gaseous NiPr2, name: diisopropylaminyl radical | ωB97X-D3(BJ) | ZPVE: 5.247 eV
Ni2Al3 (P-3m1), interstitial Si | r2SCAN meta-GGA | point-defect relaxation volume from a 180-site supercell calculation: 6.5 Å^3 | separation between the defect atom and its nearest Ni neighbour: 2.47 Å